Calculated properties

| Formula | Space group | Case | Functional | Remark | Result |
|---|---|---|---|---|---|
| HfZrO4 | Cmmm | interstitial B | HSE06 | - | minimum B–O interatomic distance in charge state +3 1.50 Å; minimum B–O interatomic distance in charge state -3 1.56 Å; minimum B–O interatomic distance in charge state -5 1.58 Å |
| ZnInGaO$_4$ | R3m, rhombohedral | B incorporated on the In sublattice (BIn) | DD-RSH-CAM | this charge state isn't settled | minimum B–O interatomic distance in charge state +4 1.44 Å; off-center distance of the B dopant, charge state +4 0.86 Å; minimum B–O interatomic distance in charge state +3 1.49 Å; off-center distance of the B dopant, charge state +3 0.74 Å |
| t-ZrO$_2$ | - | B incorporated on the O sublattice (BO) | r2SCAN | - | minimum B–O interatomic distance in charge state +5 1.47 Å; off-center distance of the B dopant, charge state +5 2.18 Å |
| MgAl$_2$O$_4$ spinel | - | B incorporated on the O sublattice (BO) | HSE06 | this charge state isn't settled | minimum B–O interatomic distance in charge state +5 1.37 Å; off-center distance of the B dopant, charge state +5 2.78 Å; minimum B–O interatomic distance in charge state +3 1.41 Å; off-center distance of the B dopant, charge state +3 1.54 Å; minimum B–O interatomic distance in charge state +2 1.54 Å; off-center distance of the B dopant, charge state +2 1.40 Å |